Mn₄Co₈ZnIn₃ (space group Pm3̄m, No. 221) by PBEsol => bulk modulus 187 GPa
BaAgO₂ (space group Cmmm, No. 65) by r²SCAN => bulk modulus 96 GPa
SrPd₂As₂P₂ (space group Immm, No. 71) by vdW-DF-C09 => bulk modulus 85 GPa
V2Rh3 (space group Immm) by PET-MAD-S 1.6 (machine-learned potential) => bulk modulus 210 GPa
InGeS₃ (space group P3̄1m, No. 162) by SevenNet-l3i5+D3(BJ) (machine-learned potential) => bulk modulus 35 GPa
Ru₄SbAs₃S₄ (space group P1, No. 1) by PET-OMAD-S (machine-learned potential) => bulk modulus 150 GPa
AgHg2AlS4 (space group I-42m) by PET-OMat-S (machine-learned potential) => bulk modulus 55 GPa
RuIr₂Co₂ (space group R3̄m, No. 166) by SevenNet-0 (machine-learned potential) => bulk modulus 277 GPa
Ti3CoRu2Si3 (space group Amm2) by SevenNet-0 (machine-learned potential) => bulk modulus 193 GPa
Sc3ZrO6 (space group P21/m) by MACE-MPA-0 (machine-learned potential) => bulk modulus 178 GPa
YScIn₂N₄ (space group P2₁/m, No. 11) by SevenNet-l3i5 (machine-learned potential) => bulk modulus 161 GPa
Zr₂RhCo (space group Cmcm, No. 63) by PBEsol => bulk modulus 168 GPa
Si₂Se (space group P2₁/m, No. 11) by r2SCAN+rVV10 => bulk modulus 40 GPa
ordered Cd₀.₇₅Hg₀.₂₅Sn₀.₅Si₀.₅P₂ (space group C2, No. 5) by PET-MAD-S 1.6 (machine-learned potential) => bulk modulus 67 GPa
Ir6Rh6TiAl3 (space group Fmm2) by PET-OMAD-S (machine-learned potential) => bulk modulus 258 GPa
CaMg₅ZnCu (space group Imm2, No. 44) by PET-OMat-S (machine-learned potential) => bulk modulus 38 GPa